| compound | symmetry | system | functional | result | lab value |
|---|---|---|---|---|---|
| La3Ga2AlCr2O12 | I41/acd | - | r²SCAN | shear modulus 80 GPa; elastic modulus 207 GPa | - |
| Hg2CdZnTe4 | I-42m | - | r2SCAN+rVV10 | net magnetic moment μ 0.00 μB per atom | - |
| CuP2Se | C2/m | - | r²SCAN | density 4.40 g cm⁻³; E_compound − E_competing phases 49 meV atom⁻¹; cohesive energy (E_coh) 3.43 eV atom⁻¹ | - |
| Ba6CoSc2Ta3O18 | R-3m | - | r2SCAN+rVV10 | density 7.15 g cm⁻³; E_compound − E_competing phases 22 meV atom⁻¹; cohesive energy (E_coh) 6.76 eV atom⁻¹ | - |
| MgHg2ZnTe4 | I-42m | - | r2SCAN+rVV10 | formation energy -0.46 eV atom⁻¹ | - |
| Gd3ScO6 | Ia-3 | temperature: 300, mass of: Sc, mass: 157.2 | Boltzmann equation in PET-OMat, on a structure that the potential relaxed and DFT didn't, with Sc's mass set to 157.2 | MLIP-BTE ⟨κl⟩ at 300 K with one element assigned a different mass 4.98 W/m-K; phonon thermal conductivity κph in the best heat-conducting direction at 300 K with the mass of one atomic species altered (Boltzmann transport, machine learning interatomic potential) 4.98 W/m-K; Boltzmann-transport lattice thermal conductivity κl along the poorest-conducting direction at 300 K from a machine-learned force field after mass substitution on one element 4.98 W/m-K; ratio of maximum to minimum directional lattice thermal conductivity at 300 K from the Boltzmann transport equation with a machine learning potential and a modified atomic mass for one element 1.00; isotopically pure κ_lat at 300 K (orientational average, phonon BTE, machine-learned force field, mass substitution on one element) 4.99 W/m-K; mean relative phonon linewidth at 300 K (BTE, machine-learning potential, one element's mass changed) 3.25 % | - |
| CoS2 | Pa-3 | - | r²SCAN | net magnetic moment μ 0.33 μB per atom | saturation moment per atom = 0.3 μB (pyrite) |
| LiAg2Sb | Cmcm | - | G0W0@r2SCAN | G0W0 electron lifetime at 2 eV 14.0 fs; electron inelastic mean free path λ at 2 eV in the G0W0 approximation 10.5 nm; electron inelastic mean free path λ at 5 eV in the G0W0 approximation 2.6 nm; τh at 2 eV (G₀W₀) 8.2 fs; hole IMFP at 2 eV (G0W0) 5.7 nm | - |